Relaxed structures from a DFT study of the Ge vacancy at the 90° Shockley partial in Ge (Fd-3m)

They can include metastable forms and reference structures, such as a clean host or a free molecule. Learned potentials proposed many of the starting structures, and made any amorphous part.

The defect in the dipole's cell (Ge575), relaxed in r2SCAN:
575
Lattice="19.6666 -19.7399 -0.006 21.9507 19.7399 -0.0039 0 0 16.0607" pbc="T T T"
Ge 17.179 -13.563 0.041
Ge 24.102 -13.56 0.042
Ge 19.491 -12.743 0.035
Ge 26.369 -12.69 0.035
Ge 12.451 -10.287 0.028
Ge 19.454 -10.283 -0.004
Ge 14.791 -9.45 -0.004
Ge 7.797 -6.948 0.05
Ge 10.129 -6.04 0.046
Ge 32.072 3.491 0.038
Ge 32.068 6.029 0.031
Ge 34.403 6.943 0.038
Ge 29.754 10.285 0.023
Ge 15.81 12.734 0.012
Ge 22.707 12.741 0.031
Ge 18.086 13.579 0.031
Ge 25.02 13.559 0.04
Ge 21.934 -16.857 0.093
Ge 17.281 -16.025 0.079
Ge 10.117 -3.516 0.07
Ge 33.136 -2.996 0.109
Ge 5.27 -2.871 0.108
Ge 39.558 -0.415 0.144
Ge 36.923 2.879 0.083
Ge 9.042 3.032 0.117
Ge 4.537 3.726 0.099
Ge 17.976 16.033 0.078
Ge 24.914 16.023 0.084
Ge 20.251 16.867 0.084
Ge 2.574 0.42 0.189
Ge 37.171 0.408 0.179
Ge 4.932 -0.41 0.261
Ge 32.631 -0.62 0.497
Ge 9.489 0.653 0.549
Ge 30.266 -0.691 1.477
Ge 11.869 0.673 1.495
Ge 16.457 -0.405 1.768
Ge 23.381 -0.416 1.849
Ge 18.823 0.417 1.83
Ge 25.729 0.404 1.812
Ge 28.506 3.54 1.832
Ge 32.074 -7.066 1.945
Ge 27.515 -6.189 1.945
Ge 27.58 -3.753 1.897
Ge 20.758 -3.704 1.919
Ge 13.729 -3.624 1.901
Ge 29.902 -3.062 1.94
Ge 16.132 -2.856 1.898
Ge 23.084 -2.866 1.917
Ge 26.085 2.846 1.889
Ge 19.11 2.87 1.892
Ge 12.312 3.056 1.868
Ge 21.448 3.704 1.897
Ge 14.625 3.767 1.881
Ge 28.562 6.06 1.922
Ge 14.678 6.21 1.924
Ge 21.549 6.167 1.941
Ge 16.98 7.009 1.941
Ge 23.882 6.983 1.945
Ge 10.121 7.101 1.947
Ge 12.424 10.254 1.949
Ge 20.658 -13.566 2.049
Ge 15.994 -12.744 2.042
Ge 22.951 -12.737 2.043
Ge 15.968 -10.271 2.008
Ge 22.911 -10.282 2.001
Ge 29.773 -10.225 1.952
Ge 18.296 -9.455 1.998
Ge 11.286 -9.426 2.036
Ge 25.201 -9.44 1.995
Ge 18.326 -6.989 1.959
Ge 25.218 -6.997 1.958
Ge 11.301 -6.912 2.041
Ge 20.654 -6.166 1.954
Ge 34.348 -6.232 2.036
Ge 13.66 -6.112 1.959
Ge 30.903 6.905 2.024
Ge 30.917 9.422 2.03
Ge 16.992 9.458 1.977
Ge 23.908 9.451 1.99
Ge 19.288 10.288 1.992
Ge 26.239 10.266 1.998
Ge 19.241 12.745 2.033
Ge 26.211 12.744 2.041
Ge 21.537 13.568 2.042
Ge 18.473 -16.851 2.092
Ge 20.765 -16.023 2.091
Ge 13.67 -13.585 2.054
Ge 6.583 -6.148 2.062
Ge 34.286 -3.801 2.088
Ge 6.502 -3.671 2.103
Ge 36.51 -2.881 2.1
Ge 8.822 -2.767 2.116
Ge 33.381 2.781 2.082
Ge 5.687 2.895 2.117
Ge 35.699 3.682 2.08
Ge 7.91 3.824 2.113
Ge 7.849 6.257 2.054
Ge 21.424 16.027 2.085
Ge 23.718 16.851 2.096
Ge 1.442 -0.425 2.177
Ge 40.698 0.421 2.151
Ge 36.13 -0.431 2.251
Ge 6.045 0.442 2.293
Ge 33.75 0.337 2.411
Ge 8.428 -0.323 2.484
Ge 12.939 -0.304 3.58
Ge 29.249 0.31 3.558
Ge 26.865 -0.432 3.778
Ge 15.343 0.437 3.759
Ge 28.623 -7.033 3.949
Ge 17.275 -3.694 3.916
Ge 24.212 -3.694 3.92
Ge 19.632 -2.872 3.92
Ge 26.532 -2.879 3.898
Ge 12.56 -2.755 3.901
Ge 19.925 -0.418 3.856
Ge 22.274 0.426 3.862
Ge 29.651 2.755 3.875
Ge 15.676 2.888 3.885
Ge 22.573 2.879 3.907
Ge 18 3.703 3.906
Ge 24.937 3.696 3.904
Ge 11.261 3.935 3.902
Ge 18.093 6.165 3.948
Ge 11.263 6.337 3.942
Ge 27.394 6.94 3.942
Ge 13.575 7.049 3.938
Ge 19.496 -12.736 4.05
Ge 12.454 -10.281 4.043
Ge 19.46 -10.275 4.01
Ge 26.334 -10.261 4.004
Ge 14.792 -9.446 4.011
Ge 21.77 -9.448 4.003
Ge 28.623 -9.449 3.962
Ge 14.821 -6.961 3.972
Ge 21.798 -6.988 3.965
Ge 30.939 -6.337 3.958
Ge 17.173 -6.161 3.961
Ge 24.107 -6.152 3.958
Ge 30.951 -3.944 3.951
Ge 32.078 6.045 4.045
Ge 25.036 6.161 3.95
Ge 20.409 6.991 3.958
Ge 27.419 9.434 3.994
Ge 13.573 9.47 3.961
Ge 20.43 9.454 3.998
Ge 15.867 10.272 3.996
Ge 22.745 10.273 4.006
Ge 29.752 10.286 4.036
Ge 15.831 12.704 4.04
Ge 22.703 12.738 4.047
Ge 21.932 -16.86 4.106
Ge 17.289 -16.018 4.093
Ge 17.185 -13.557 4.055
Ge 24.102 -13.563 4.057
Ge 26.368 -12.694 4.05
Ge 7.796 -6.947 4.063
Ge 10.129 -6.04 4.061
Ge 10.117 -3.515 4.085
Ge 33.166 -3.022 4.115
Ge 5.266 -2.872 4.122
Ge 36.934 2.882 4.099
Ge 9.041 3.03 4.133
Ge 32.09 3.522 4.055
Ge 4.536 3.724 4.113
Ge 34.408 6.954 4.052
Ge 18.098 13.571 4.051
Ge 25.017 13.555 4.056
Ge 17.999 16.024 4.099
Ge 24.91 16.02 4.1
Ge 20.268 16.864 4.105
Ge 39.614 -0.414 4.181
Ge 2.564 0.416 4.195
Ge 37.262 0.421 4.229
Ge 4.925 -0.412 4.27
Ge 32.712 -0.639 4.494
Ge 9.488 0.652 4.564
Ge 30.348 -0.664 5.464
Ge 11.866 0.673 5.511
Ge 16.465 -0.405 5.796
Ge 25.764 0.42 5.81
Ge 20.774 -3.698 5.928
Ge 27.592 -3.748 5.911
Ge 13.73 -3.622 5.919
Ge 29.903 -3.032 5.918
Ge 16.134 -2.854 5.919
Ge 23.107 -2.859 5.922
Ge 23.408 -0.407 5.858
Ge 18.834 0.418 5.87
Ge 19.112 2.872 5.915
Ge 26.088 2.868 5.907
Ge 12.311 3.055 5.886
Ge 28.486 3.644 5.892
Ge 21.451 3.701 5.929
Ge 14.621 3.775 5.903
Ge 15.972 -10.266 6.022
Ge 22.916 -10.276 6.015
Ge 29.773 -10.225 5.965
Ge 18.3 -9.45 6.012
Ge 25.206 -9.434 6.006
Ge 32.085 -7.089 5.975
Ge 18.332 -6.984 5.973
Ge 25.226 -6.989 5.968
Ge 20.662 -6.16 5.967
Ge 27.527 -6.186 5.95
Ge 34.357 -6.246 6.05
Ge 13.662 -6.108 5.975
Ge 28.551 6.123 5.957
Ge 14.673 6.22 5.951
Ge 21.552 6.165 5.964
Ge 30.909 6.925 6.039
Ge 16.979 7.008 5.964
Ge 23.886 6.98 5.973
Ge 10.119 7.101 5.961
Ge 23.91 9.449 6.011
Ge 30.921 9.433 6.045
Ge 16.992 9.454 6.006
Ge 12.429 10.24 5.976
Ge 19.287 10.287 6.013
Ge 26.244 10.254 6.018
Ge 18.482 -16.847 6.108
Ge 20.772 -16.018 6.106
Ge 13.675 -13.58 6.068
Ge 20.663 -13.561 6.063
Ge 15.999 -12.74 6.057
Ge 22.955 -12.732 6.057
Ge 11.289 -9.417 6.051
Ge 11.303 -6.907 6.057
Ge 6.582 -6.148 6.076
Ge 34.306 -3.819 6.101
Ge 6.5 -3.671 6.117
Ge 36.522 -2.883 6.111
Ge 8.821 -2.767 6.131
Ge 33.392 2.784 6.095
Ge 5.685 2.894 6.132
Ge 35.708 3.686 6.093
Ge 7.908 3.823 6.128
Ge 7.848 6.254 6.069
Ge 19.242 12.743 6.057
Ge 26.212 12.736 6.058
Ge 21.539 13.566 6.064
Ge 21.427 16.024 6.11
Ge 23.721 16.85 6.119
Ge 1.464 -0.424 6.203
Ge 40.735 0.427 6.182
Ge 36.162 -0.428 6.26
Ge 6.038 0.44 6.306
Ge 33.79 0.338 6.413
Ge 8.423 -0.323 6.497
Ge 29.291 0.352 7.516
Ge 12.932 -0.305 7.594
Ge 26.914 -0.418 7.778
Ge 15.331 0.436 7.771
Ge 30.961 -3.905 7.95
Ge 17.29 -3.689 7.931
Ge 24.225 -3.684 7.93
Ge 19.655 -2.868 7.936
Ge 26.544 -2.863 7.908
Ge 12.556 -2.755 7.916
Ge 19.975 -0.417 7.887
Ge 22.354 0.418 7.907
Ge 29.67 2.784 7.882
Ge 15.675 2.884 7.898
Ge 22.594 2.875 7.935
Ge 17.996 3.704 7.925
Ge 24.96 3.68 7.943
Ge 11.259 3.939 7.918
Ge 19.465 -10.269 8.025
Ge 26.337 -10.254 8.018
Ge 14.798 -9.439 8.025
Ge 21.775 -9.443 8.017
Ge 28.626 -9.44 7.973
Ge 14.827 -6.955 7.987
Ge 21.807 -6.982 7.978
Ge 28.628 -7.022 7.961
Ge 30.938 -6.305 7.967
Ge 17.182 -6.156 7.976
Ge 24.116 -6.143 7.97
Ge 18.094 6.164 7.966
Ge 25.046 6.152 7.98
Ge 11.26 6.342 7.959
Ge 27.401 6.944 7.991
Ge 20.408 6.994 7.975
Ge 13.568 7.066 7.971
Ge 27.422 9.436 8.029
Ge 13.561 9.495 8.005
Ge 20.433 9.455 8.015
Ge 15.86 10.282 8.022
Ge 22.747 10.275 8.024
Ge 21.934 -16.856 8.124
Ge 17.297 -16.013 8.107
Ge 17.191 -13.552 8.069
Ge 24.104 -13.559 8.072
Ge 19.501 -12.732 8.064
Ge 26.37 -12.688 8.064
Ge 12.459 -10.273 8.056
Ge 7.796 -6.944 8.079
Ge 10.128 -6.037 8.076
Ge 10.116 -3.514 8.1
Ge 33.19 -3.017 8.113
Ge 5.269 -2.872 8.141
Ge 36.944 2.888 8.111
Ge 9.04 3.032 8.149
Ge 32.105 3.543 8.065
Ge 4.538 3.727 8.129
Ge 32.086 6.061 8.055
Ge 34.417 6.965 8.065
Ge 29.754 10.291 8.053
Ge 15.818 12.716 8.073
Ge 22.707 12.739 8.066
Ge 18.091 13.573 8.073
Ge 25.022 13.554 8.073
Ge 17.985 16.025 8.126
Ge 24.915 16.02 8.118
Ge 20.259 16.864 8.127
Ge 39.625 -0.412 8.197
Ge 2.573 0.42 8.222
Ge 37.278 0.426 8.242
Ge 4.93 -0.411 8.293
Ge 32.754 -0.633 8.467
Ge 9.483 0.652 8.579
Ge 30.409 -0.619 9.4
Ge 11.863 0.673 9.526
Ge 16.457 -0.406 9.8
Ge 20.795 -3.693 9.946
Ge 27.597 -3.733 9.925
Ge 13.73 -3.621 9.931
Ge 29.897 -2.972 9.912
Ge 16.134 -2.855 9.928
Ge 23.138 -2.856 9.947
Ge 23.523 -0.415 9.913
Ge 18.823 0.418 9.868
Ge 25.959 0.383 9.907
Ge 26.134 2.845 9.947
Ge 19.112 2.87 9.927
Ge 12.309 3.054 9.9
Ge 28.538 3.58 9.948
Ge 21.45 3.705 9.941
Ge 14.621 3.766 9.915
Ge 15.978 -10.259 10.037
Ge 22.918 -10.273 10.03
Ge 29.769 -10.209 9.984
Ge 18.307 -9.444 10.027
Ge 25.208 -9.428 10.019
Ge 18.341 -6.978 9.988
Ge 25.23 -6.982 9.982
Ge 32.039 -6.994 10.033
Ge 20.674 -6.155 9.983
Ge 27.528 -6.172 9.959
Ge 13.663 -6.107 9.989
Ge 28.577 6.084 9.996
Ge 14.677 6.208 9.961
Ge 21.551 6.167 9.978
Ge 16.979 7.009 9.979
Ge 23.885 6.983 9.988
Ge 10.119 7.112 9.979
Ge 16.994 9.456 10.022
Ge 23.911 9.451 10.027
Ge 12.405 10.307 10.015
Ge 19.288 10.289 10.028
Ge 26.243 10.263 10.04
Ge 18.479 -16.846 10.126
Ge 20.77 -16.017 10.123
Ge 13.685 -13.566 10.081
Ge 20.663 -13.56 10.079
Ge 16.007 -12.731 10.071
Ge 22.956 -12.729 10.072
Ge 11.292 -9.414 10.065
Ge 11.304 -6.905 10.07
Ge 34.335 -6.215 10.083
Ge 6.585 -6.148 10.094
Ge 34.254 -3.786 10.147
Ge 6.502 -3.671 10.135
Ge 36.492 -2.88 10.136
Ge 8.822 -2.767 10.148
Ge 33.413 2.806 10.095
Ge 5.687 2.898 10.148
Ge 35.721 3.702 10.102
Ge 7.909 3.83 10.144
Ge 7.849 6.263 10.085
Ge 30.919 6.929 10.055
Ge 30.924 9.437 10.059
Ge 19.243 12.745 10.072
Ge 26.213 12.741 10.078
Ge 21.539 13.569 10.079
Ge 21.428 16.028 10.125
Ge 23.722 16.852 10.133
Ge 1.457 -0.421 10.224
Ge 40.721 0.427 10.21
Ge 36.175 -0.425 10.267
Ge 6.044 0.444 10.325
Ge 33.814 0.366 10.398
Ge 8.426 -0.323 10.516
Ge 12.933 -0.305 11.608
Ge 29.934 0.222 11.698
Ge 15.333 0.433 11.783
Ge 17.285 -3.69 11.941
Ge 19.648 -2.87 11.942
Ge 12.558 -2.756 11.931
Ge 27.21 -0.484 11.886
Ge 19.951 -0.418 11.875
Ge 22.316 0.417 11.879
Ge 29.798 2.732 11.934
Ge 15.675 2.881 11.912
Ge 22.591 2.873 11.939
Ge 17.996 3.702 11.936
Ge 24.959 3.682 11.947
Ge 11.258 3.939 11.932
Ge 19.464 -10.271 12.041
Ge 26.337 -10.243 12.035
Ge 14.803 -9.434 12.04
Ge 21.776 -9.444 12.033
Ge 28.626 -9.424 11.992
Ge 14.829 -6.952 12.001
Ge 21.81 -6.983 11.996
Ge 28.613 -6.997 11.985
Ge 17.181 -6.156 11.988
Ge 30.875 -6.156 12.036
Ge 24.123 -6.146 11.99
Ge 24.247 -3.689 11.956
Ge 26.583 -2.882 11.961
Ge 18.094 6.163 11.979
Ge 25.045 6.151 11.988
Ge 11.261 6.342 11.971
Ge 27.404 6.935 12.002
Ge 20.407 6.995 11.988
Ge 13.571 7.056 11.97
Ge 27.425 9.431 12.042
Ge 13.567 9.481 11.994
Ge 20.433 9.456 12.029
Ge 15.86 10.285 12.033
Ge 22.747 10.277 12.038
Ge 21.935 -16.854 12.139
Ge 17.288 -16.017 12.124
Ge 17.186 -13.555 12.086
Ge 24.105 -13.555 12.087
Ge 19.498 -12.734 12.081
Ge 26.372 -12.68 12.08
Ge 12.467 -10.261 12.072
Ge 7.798 -6.947 12.096
Ge 10.13 -6.04 12.092
Ge 30.822 -3.686 12.079
Ge 10.117 -3.515 12.116
Ge 33.085 -2.896 12.125
Ge 36.931 2.886 12.129
Ge 32.161 3.593 12.081
Ge 4.539 3.73 12.145
Ge 32.111 6.093 12.069
Ge 34.433 6.983 12.081
Ge 29.756 10.286 12.07
Ge 15.816 12.722 12.083
Ge 22.707 12.741 12.079
Ge 18.089 13.577 12.084
Ge 25.021 13.559 12.089
Ge 17.983 16.031 12.134
Ge 24.914 16.024 12.133
Ge 20.257 16.867 12.139
Ge 5.269 -2.87 12.156
Ge 39.596 -0.412 12.224
Ge 2.574 0.422 12.238
Ge 9.04 3.033 12.163
Ge 32.471 -0.495 12.315
Ge 4.932 -0.409 12.308
Ge 37.23 0.422 12.278
Ge 9.486 0.654 12.594
Ge 11.865 0.674 13.54
Ge 16.458 -0.407 13.813
Ge 25.845 0.364 13.813
Ge 13.73 -3.623 13.947
Ge 16.134 -2.857 13.942
Ge 23.111 -2.867 13.948
Ge 23.449 -0.42 13.863
Ge 18.825 0.416 13.876
Ge 26.124 2.822 13.929
Ge 19.111 2.869 13.938
Ge 12.31 3.056 13.913
Ge 28.541 3.554 13.928
Ge 21.449 3.703 13.947
Ge 14.622 3.767 13.927
Ge 22.917 -10.273 14.047
Ge 29.768 -10.213 13.994
Ge 18.299 -9.452 14.043
Ge 25.209 -9.426 14.04
Ge 18.332 -6.986 14.002
Ge 25.226 -6.978 14.01
Ge 32.054 -7.04 13.985
Ge 20.662 -6.164 13.996
Ge 27.531 -6.178 14.004
Ge 13.662 -6.109 14.005
Ge 20.776 -3.701 13.952
Ge 27.62 -3.734 13.996
Ge 28.576 6.067 13.999
Ge 14.677 6.21 13.971
Ge 21.551 6.166 13.988
Ge 16.979 7.008 13.991
Ge 23.884 6.984 13.996
Ge 10.118 7.109 13.991
Ge 16.993 9.455 14.031
Ge 23.911 9.452 14.039
Ge 12.415 10.272 13.993
Ge 19.287 10.291 14.04
Ge 26.242 10.264 14.049
Ge 18.477 -16.846 14.141
Ge 20.769 -16.018 14.138
Ge 13.67 -13.582 14.099
Ge 20.662 -13.56 14.094
Ge 15.996 -12.743 14.089
Ge 22.956 -12.73 14.088
Ge 15.97 -10.269 14.053
Ge 11.29 -9.42 14.083
Ge 11.303 -6.909 14.088
Ge 34.32 -6.186 14.067
Ge 6.585 -6.148 14.108
Ge 6.503 -3.671 14.149
Ge 34.237 -3.74 14.114
Ge 36.483 -2.873 14.134
Ge 29.803 -2.661 14.14
Ge 33.381 2.8 14.13
Ge 35.704 3.682 14.126
Ge 7.848 6.261 14.099
Ge 30.917 6.915 14.072
Ge 30.923 9.428 14.079
Ge 19.242 12.748 14.083
Ge 26.213 12.742 14.089
Ge 21.538 13.569 14.092
Ge 21.426 16.027 14.136
Ge 23.719 16.854 14.147
Ge 8.823 -2.767 14.162
Ge 1.456 -0.421 14.237
Ge 40.72 0.428 14.22
Ge 5.688 2.897 14.163
Ge 7.91 3.828 14.159
Ge 36.002 -0.437 14.25
Ge 6.046 0.443 14.34
Ge 33.537 0.322 14.383
Ge 8.428 -0.322 14.531
Ge 29.213 -0.091 15.449
Ge 12.934 -0.306 15.622
Ge 15.334 0.434 15.796
Ge 12.558 -2.756 15.945
Ge 26.808 -0.489 15.864
Ge 19.948 -0.419 15.886
Ge 22.313 0.417 15.882
Ge 29.683 2.536 15.871
Ge 15.675 2.882 15.925
Ge 22.588 2.873 15.946
Ge 17.997 3.701 15.948
Ge 24.957 3.679 15.936
Ge 11.261 3.939 15.947
Ge 21.762 -9.459 16.049
Ge 28.625 -9.45 16.011
Ge 14.821 -6.962 16.017
Ge 21.783 -7.004 16.013
Ge 28.62 -7.03 16.006
Ge 30.921 -6.298 15.99
Ge 17.175 -6.162 16.005
Ge 24.086 -6.173 16.01
Ge 30.905 -3.881 15.97
Ge 17.282 -3.693 15.957
Ge 24.164 -3.727 15.978
Ge 19.645 -2.873 15.957
Ge 26.455 -2.913 15.96
Ge 25.043 6.15 15.993
Ge 18.094 6.161 15.991
Ge 11.262 6.342 15.985
Ge 27.399 6.94 15.998
Ge 20.407 6.994 15.999
Ge 13.573 7.055 15.981
Ge 27.421 9.435 16.049
Ge 13.568 9.48 16
Ge 20.432 9.456 16.04
Ge 15.857 10.293 16.035
Ge 22.745 10.277 16.05
Ge 26.334 -10.255 16.051
